{"compound": "α-GaN", "system": "Fe(Ga)–B(Ga) pair, charge 0, spin 5/2, about C1 symmetry, nucleus: Fe with 4 N at 1.95 to 2.02 Å, part of the defect and with the most spin", "method": "PBEsol on HSE06 geometries", "atomic spin population (Voronoi partitioning) [electrons]": 3.832}
{"compound": "intermediate in the aqueous cleavage of the Mo-O bond of MoO2(OH)-OMoO2OH (a cluster model of MoO3) by HF2⁻ with NH4⁺", "system": "3 further explicit waters, etchant at 1 mol/L, its parts already together, a path on which the metal first binds the new group; at this point: with the bond whole and a new group other than water on the metal", "method": "B3LYP-D4/C-PCM", "new bond–leaving group bond angle [deg]": 149}
{"compound": "bare NiSi (010) substrate (Pnma axes, b < a, c)", "system": "C atom (bonded to H and 2 C, and to Si of the surface; one of 2 alike) of intact adsorbed CoCp(CO)2, surface concentration Γ = 0.89 nm⁻²", "method": "RPBE ΔSCF on r²SCAN+rVV10 geometries", "remark": "not checked against measurements; the thin slab distorts; the surface is metastable, as it has a lower form; partly dissociated, with a bond stretched by over 18%", "core-level C 1s binding-energy shift (relative to C bonded to H, 2 C and Co in gaseous CoCp(CO)2, after adding the adsorbate-free surface's work function) [eV]": -2.40}
{"compound": "a single Zn adatom at a close-packed step of Cu(100)", "method": "transition-state theory on PBEsol with r²SCAN+rVV10's prefactor", "remark": "the same calculation in r2SCAN+rVV10 missed its lab check on barriers", "Γ_edge per path for hops along the step foot at 25 °C [s⁻¹]": 2.7e+07, "Γ_edge per path for hops along the step foot at 100 °C [s⁻¹]": 2.9e+08, "Γ_edge per path for hops along the step foot at 250 °C [s⁻¹]": 4.3e+09, "Γ_edge per path for hops along the step foot at 400 °C [s⁻¹]": 1.9e+10}
{"compound": "splitting of chemisorbed SiI3N(CH3)2 into adsorbed SiI2N(CH3)2 and an iodine adatom on Si-terminated Mo5Si3(110)", "method": "harmonic transition-state theory on rev-vdW-DF2", "remark": "this method missed its lab check on barriers; no saddle was found on the path", "log₁₀ of the forward rate constant k_f (s⁻¹) at 200 °C": 12.9, "log₁₀ of the forward rate constant k_f (s⁻¹) at 300 °C": 13.1, "log₁₀ of the forward rate constant k_f (s⁻¹) at 400 °C": 13.1, "log10 k_b (s⁻¹ per site, unit coverages) at 300 °C": -2.4, "log10 of the reaction probability per incident gas molecule at 300 °C": 0.0}
{"compound": "amorphous indium gallium zinc oxide with an atomic ratio of In:Ga:Zn = 3:1:1", "system": "O atom (bonded to 1 In, 1 Ga and 2 Zn at 1.85 to 2.24 Å), quenched, defect-free, sample ID 5", "method": "r²SCAN", "remark": "such values missed their lab check; a learned potential made the glass", "¹⁷O C_Q [MHz]": -2.57, "asymmetry parameter of the nuclear quadrupole interaction": 0.48}
{"compound": "amorphous In-Ga-Zn oxide (In:Ga:Zn = 10:1:1)", "system": "Zn atom (bonded to 5 O; 3.36 Å from the defect) at interstitial H (charge +1; as a hydroxyl; nearest metals In at 2.5 Å, In at 2.6 Å, In at 2.6 Å, In at 2.7 Å and In at 3.2 Å)", "method": "r²SCAN", "remark": "not checked against measurements; a learned potential made the glass; without the cell's charged background, about 0.2 eV higher per unit of positive charge; with the core hole its sign may differ", "initial-state ΔBE(Zn 1s) vs. the Zn mean in the defect-free film [eV]": -0.15, "initial-state Zn 1s core-level shift (CLS) from the same atom's binding energy in the pristine structure [eV]": 0.22}
{"compound": "cubic Y2O3", "space_group": "Ia-3", "system": "Hf on Y's site next to Hf on Y's site, charge -1, spin 1/2, on the Y site with 6 O at a mean 2.28 Å and the Y site with 6 O at a mean 2.28 Å, about C1 symmetry, nucleus: Y with 6 O at 2.22 to 2.40 Å, 3.8 Å from the atom with the most spin", "method": "HSE06", "remark": "hardly checked against measurements for such a metal; the orbital term is left out, and may be large; the isotropic part lacks core polarization", "⁸⁹Y principal hyperfine coupling constant (smallest in magnitude) [MHz]": -23.2, "intermediate-magnitude principal value of the ⁸⁹Y hyperfine tensor [MHz]": -24.2, "⁸⁹Y principal hyperfine coupling constant (largest in magnitude) [MHz]": -32.9}
{"compound": "NW2", "space_group": "I41/amd", "system": "freestanding [001]-oriented nanowire, 0.48 nm in diameter,, 12 atoms per unit cell, composition W8N4", "method": "r²SCAN", "fractional coordination loss 1 − ⟨Z⟩/Z_bulk of the ideal cut (neighbors within 2.53 Å) [%]": 33, "fraction of undercoordinated atoms in the ideal bulk-cut structure [%]": 100}
{"compound": "S3SeZn4", "space_group": "P-43m", "system": "Sn(S) center, ordered phase of the alloy", "method": "r²SCAN with HSE06 band edges", "remark": "the host's gap may be too narrow", "ε(2+/+) − E_v [eV]": 0.74, "E_c − ε(2+/+) [eV]": 2.30, "ε(+/0) − E_v [eV]": 1.26, "donor ionization energy (+/0) [eV]": 1.77, "acceptor ionization energy (0/-) [eV]": 2.19, "E_c − ε(0/-) [eV]": 0.84}
{"compound": "Ir(Me-amd)(CO)2 adsorbed on Ir(111) precovered with 15.5 Zn per nm²", "system": "1.61 nm² cell, Me-amd: N,N'-dimethylacetamidinate", "method": "rev-vdW-DF2", "remark": "this method missed its lab check on clean surfaces", "ΔE_ads (negative for stable adsorption) [eV]": -1.31, "change in adsorption energy relative to the clean surface (positive = weaker binding) [eV]": 2.08}
{"compound": "amorphous InGaZnO4 with 6.9 OH per nm²", "system": "band of the Ga-O stretch of OH bonded to Ga and In (2 modes per cell) at the reacting site after the step O-GaMe2* + H2O → O-GaMe(OH)* + CH4 (earlier: GaMe3 binds at O-H and loses Me as CH4), 1.2 nm² cell", "method": "rev-vdW-DF2", "remark": "one small patch, and a learned potential made the glass; the product may have lower forms", "mean length of the bonds involved in the stretch [Å]": 1.920}
{"compound": "O vacancy in the near-interface region of La-doped HfO2/SiO2 on Si(001)", "system": "1.8 Å into the amorphous HfO2 from interface 2, the first interface of SiO2 with HfO2, total charge 0, reaction: among the atoms of the O vacancy + H2, a step that breaks La-H, Hf-H and Hf-H and forms La-H, Hf-H and Hf-H", "method": "r²SCAN", "remark": "one path at one site in one model; a more direct path may be much lower; only H's modes are counted; not checked against measurements", "ZPE correction to E_a,fwd with ordinary hydrogen (protium) [eV]": -0.030, "ΔE_ZPE‡ (forward, D) [eV]": -0.021, "zero-point contribution to the barrier of the back reaction with hydrogen [eV]": -0.030, "ZPE(transition state) − ZPE(final state) for deuterium [eV]": -0.021, "zero-point energy of the products minus that of the reactants, with hydrogen [eV]": 0.000, "reaction-energy shift from zero-point motion for ²H [eV]": 0.000}
{"compound": "H-decorated V_O near the interface between Al2O3 and GaN(0001)", "system": "Al2O3/GaN interface #1 (Ga-polar, (0001)), 1.1 Å on the amorphous Al2O3 side", "method": "HSE06", "remark": "one site in one model; includes a wider rearrangement of the stack; a lower structure may be missing; not checked against measurements", "final-minus-initial energy of the passivation reaction, exchanging atoms with molecular H2, at E_F = E_v + E_g/2 of GaN [eV]": -0.33}
{"compound": "Ta at the coincidence interface of Cu(111) with C-terminated 3C-SiC(-1-1-1)", "system": "one solute atom per 0.72 nm², matched at 13:9 surface cells, rotated by 13.9°, SiC strained by -1.4% and -1.4%", "method": "PBEsol", "remark": "not checked against measurements; an idealized interface, with no sites tried inside the SiC", "energy change on moving the solute from a substitutional site in bulk Cu to the most stable segregation site [eV]": -1.67}
{"compound": "clean anatase TiO2(101) surface", "system": "Si atom (bonded to H and 3 Cl) of intact adsorbed SiHCl3, surface concentration Γ = 0.86 nm⁻²", "method": "PBEsol ΔSCF on r²SCAN+rVV10 geometries", "remark": "its lab check passed, but had no case like this; at best metastable, as a reacted form is lower", "Si 2p3/2 BE (vs. E_vac of the adsorbate-free surface, one-point calibration to experiment) [eV]": 108.69}
{"compound": "AlRh", "space_group": "Pm-3m", "system": "V_Al–Br complex", "method": "r²SCAN+rVV10 on rescaled r²SCAN geometries", "remark": "not checked against measurements; the small cell strains the interstitial, raising its energy", "log₁₀(N_vac/N_host) for a trapped Br fraction of 0.5 at T = 100 °C": -80.3, "log₁₀(N_vac/N_host) for a trapped Br fraction of 0.5 at T = 400 °C": -44.5, "log₁₀(N_vac/N_host) for a trapped Br fraction of 0.5 at T = 800 °C": -27.9}
{"compound": "gas-phase ion-pair formation e⁻ + Cu(nacnac)(N2) → Cu(N2)⁻ + nacnac⁺ (rearranged) + e⁻", "system": "nacnac: N,N'-dimethyl-2,4-pentanediiminato", "method": "r²SCAN-D4//ωB97X-D3(BJ)", "remark": "not checked against measurements", "reaction threshold energy from thermochemistry at 0 K [eV]": 7.89}
{"compound": "Cr segregant at the Ti-terminated Rh(111)/TiN(111) coincidence interface", "system": "areal solute density 1/1.00 nm⁻², commensurate 16:13 surface cells, θ = 13.9°, ε(TiN) = -0.4%, -0.4%", "method": "r²SCAN", "remark": "not checked against measurements; an idealized interface, with no sites tried inside the TiN; the conductor would break within itself first", "solute segregation energy to the free TiN fracture surface relative to a substitutional site in bulk Rh (negative if bound) [eV]": 1.26}
{"compound": "adsorbate-free Ru (0001) facet", "system": "Cl atom (bonded to Al, and to Ru of the surface; one of 2 alike) of intact adsorbed AlMeCl2, surface concentration Γ = 0.99 nm⁻²", "method": "PBEsol ΔSCF on r²SCAN+rVV10 geometries", "remark": "not checked against measurements; at best metastable, as a reacted form is lower", "core-level Cl 2p3/2 binding-energy shift (relative to Cl bonded to Al in gaseous AlMeCl2, after adding the adsorbate-free surface's work function) [eV]": -2.07}
{"compound": "GaAs (F-43m) with Hg on 3.12% of the Ga sites (6.9×10²⁰ cm⁻³)", "system": "periodic array of neutral dopants, at the undoped r2SCAN lattice, no spin-orbit coupling", "method": "HSE06 on r²SCAN geometries", "remark": "not checked against measurements", "Fermi level penetration into the valence band (rigid bands of the pure host, same hole density) [eV]": 0.228, "N(E_F) of the undoped host with rigid bands at the same hole concentration [per eV per cm³]": 4.7e+21}
{"compound": "isolated aluminum adatom on the (111) surface of platinum subjected to 3% tensile biaxial strain", "method": "transition-state theory on RPBE with PBEsol's prefactor", "remark": "not checked against measurements", "hopping rate per path in the easiest direction at 25 °C [s⁻¹]": 3.3e+08, "hopping rate per path in the easiest direction at 100 °C [s⁻¹]": 2.3e+09, "hopping rate per path in the easiest direction at 250 °C [s⁻¹]": 2.2e+10, "hopping rate per path in the easiest direction at 400 °C [s⁻¹]": 7.4e+10}
{"compound": "polar orthorhombic HfO2", "space_group": "Pca21", "system": "Y(Hf)–Ti(Hf) pair, charge 0, spin 1/2, about C1 symmetry, nucleus: O with 2 Hf at 2.13 to 2.25 Å, 1 Ti at 2.15 Å and 1 O at 2.25 Å, with the most spin", "method": "HSE06", "remark": "a lower, rearranged state exists; the electron may be partly the host's own", "atomic p spin population ρ_p (PAW sphere) [electrons]": 0.507}
{"compound": "Nb_Al in CoAl(110) (Al/Co-terminated, site depth 2.1 Å)", "method": "RPBE on rescaled rev-vdW-DF2 geometries", "remark": "the same calculation in rev-vdW-DF2 missed its lab check on pure metals", "energy to replace one aluminum atom with niobium using the elemental solids as reservoirs [eV]": 0.44, "energy of the impurity at this site relative to the same kind of site 4.1 Å deep (negative means more stable here) [eV]": -0.41}